First-principles data

Q: What does r²SCAN give for Sr2MgPd3Ga4 (space group P-4m2)?
A: The n(Pd 4d) per atom summed over filled states is 9.4, the Pd 4d-band center vs. E_F (occupied states) is -3.28 eV, the n(Ga 4s) per atom summed over filled states is 1.4, the Ga 4s-band center vs. E_F (occupied states) is -6.26 eV, the n(Ga 4p) per atom summed over filled states is 2.4 and the Ga 4p-band center vs. E_F (occupied states) is -2.33 eV.

Q: What does r2SCAN+rVV10 give for C6H8Ag2N4O6S (space group P-1)?
A: The n(N 2p) per atom summed over filled states is 3.0, the band center ε_2p − E_VBM of occupied N states is -5.08 eV, the n(H 1s) per atom summed over filled states is 0.5, the band center ε_1s − E_VBM of occupied H states is -7.12 eV, the n(S 3p) per atom summed over filled states is 1.2 and the band center ε_3p − E_VBM of occupied S states is -6.55 eV.

Task: estimate the r²SCAN result for Sc11Al2Ge8 (space group I4/mmm).
Answer: n(Sc 3d) per atom summed over filled states 1.9, Sc 3d-band center vs. E_F (occupied states) -1.96 eV, n(Al 3p) per atom summed over filled states 2.4, Al 3p-band center vs. E_F (occupied states) -3.20 eV, n(Ge 4s) per atom summed over filled states 1.4 and Ge 4s-band center vs. E_F (occupied states) -8.75 eV

Q: What does r²SCAN give for ZnMg12Ca16 (space group Cm)?
A: The n(Zn 3d) per atom summed over filled states is 10 and the Zn 3d-band center vs. E_F (occupied states) is -7.05 eV.

Q: What does r2SCAN+rVV10 give for Cs2ZrCl6 (space group Fm-3m)?
A: The n(Cs 5p) per atom summed over filled states is 6.0, the band center ε_5p − E_VBM of occupied Cs states is -5.68 eV, the n(Zr 4d) per atom summed over filled states is 2.4, the n(Cl 3p) per atom summed over filled states is 5.5 and the band center ε_3p − E_VBM of occupied Cl states is -1.17 eV.

Task: estimate the r²SCAN result for GaNbP2O12S (space group Cc).
Answer: n(Ga 4s) per atom summed over filled states 0.5, band center ε_4s − E_VBM of occupied Ga states -8.33 eV, n(Ga 4p) per atom summed over filled states 0.8, band center ε_4p − E_VBM of occupied Ga states -5.95 eV, n(Nb 4d) per atom summed over filled states 2.5 and band center ε_4d − E_VBM of occupied Nb states -4.86 eV

Task: estimate the r²SCAN result for BaMg5Ge2 (space group Immm).
Answer: n(Ba 5p) per atom summed over filled states 6.0, Ba 5p-band center vs. E_F (occupied states) -14.15 eV, n(Ge 4s) per atom summed over filled states 1.8, Ge 4s-band center vs. E_F (occupied states) -8.66 eV, n(Ge 4p) per atom summed over filled states 4.5 and Ge 4p-band center vs. E_F (occupied states) -2.58 eV

Task: estimate the r²SCAN result for AuPt3Sr2Sb4 (space group P-4m2).
Answer: n(Pt 5d) per atom summed over filled states 9.2, Pt 5d-band center vs. E_F (occupied states) -3.51 eV, n(Au 5d) per atom summed over filled states 9.7, Au 5d-band center vs. E_F (occupied states) -5.00 eV, n(Sb 5s) per atom summed over filled states 1.7 and Sb 5s-band center vs. E_F (occupied states) -9.82 eV

Q: What does r²SCAN give for Zn2CaSrF8 (space group I-4)?
A: The n(Zn 3d) per atom summed over filled states is 9.9, the band center ε_3d − E_VBM of occupied Zn states is -2.50 eV, the n(F 2p) per atom summed over filled states is 5.8 and the band center ε_2p − E_VBM of occupied F states is -1.79 eV.

Task: estimate the r2SCAN+rVV10 result for C6H7ClO4S (space group P212121).
Answer: n(S 3p) per atom summed over filled states 1.3, band center ε_3p − E_VBM of occupied S states -7.30 eV, n(Cl 3p) per atom summed over filled states 5.1 and band center ε_3p − E_VBM of occupied Cl states -2.69 eV

Q: What does r²SCAN give for Ni5Mg7La (space group Imm2)?
A: The n(La 5d) per atom summed over filled states is 3.1, the La 5d-band center vs. E_F (occupied states) is -2.02 eV, the n(La 4f) per atom summed over filled states is 0.2, the La 4f-band center vs. E_F (occupied states) is -1.49 eV, the n(Ni 3d) per atom summed over filled states is 9.0 and the Ni 3d-band center vs. E_F (occupied states) is -1.53 eV.

Task: estimate the r2SCAN+rVV10 result for Mn2Ca2Si2C (space group I4/mmm).
Answer: n(Mn 3d) per atom summed over filled states 5.6, Mn 3d-band center vs. E_F (occupied states) -3.42 eV, n(Si 3p) per atom summed over filled states 3.6, Si 3p-band center vs. E_F (occupied states) -2.76 eV, n(C 2p) per atom summed over filled states 3.5 and C 2p-band center vs. E_F (occupied states) -4.29 eV

Task: estimate the r2SCAN+U result for Na2CoPdO4 (space group P2/m).
Answer: n(Co 3d) per atom summed over filled states 7.1, band center ε_3d − E_VBM of occupied Co states -3.30 eV, n(Pd 4d) per atom summed over filled states 8.2, band center ε_4d − E_VBM of occupied Pd states -3.84 eV, n(O 2p) per atom summed over filled states 5.0 and band center ε_2p − E_VBM of occupied O states -4.13 eV

Q: What does r²SCAN give for InCo2Y2 (space group C2/c)?
A: The n(In 5p) per atom summed over filled states is 2.6 and the In 5p-band center vs. E_F (occupied states) is -2.22 eV.

Task: estimate the r2SCAN+U result for Ta2MnO6 (space group P-31m).
Answer: n(Mn 3d) per atom summed over filled states 5.1, band center ε_3d − E_VBM of occupied Mn states -1.96 eV, n(Ta 5d) per atom summed over filled states 2.3, band center ε_5d − E_VBM of occupied Ta states -4.55 eV, n(O 2p) per atom summed over filled states 4.9 and band center ε_2p − E_VBM of occupied O states -3.22 eV

Q: What does r2SCAN+rVV10 give for PdCu2Rb2Br6 (space group C2/m)?
A: The n(Rb 4p) per atom summed over filled states is 6.0, the band center ε_4p − E_VBM of occupied Rb states is -10.61 eV, the n(Cu 3d) per atom summed over filled states is 9.8, the band center ε_3d − E_VBM of occupied Cu states is -1.06 eV, the n(Pd 4d) per atom summed over filled states is 9.0 and the band center ε_4d − E_VBM of occupied Pd states is -2.54 eV.